Calculated properties

[DFT (PBEsol)] Ge segregant at the Ti-terminated Ir(111)/TiN(111) coincidence interface, solute coverage 1 atom per 1.02 nm², 16:13 coincidence cell, 13.9° rotation, TiN strained 0.8% and 0.8% (remark: not checked against measurements; an idealized interface, with no sites tried inside the TiN): segregation energy from a substitutional site in bulk Ir (negative if bound) (most stable site) = -0.24 eV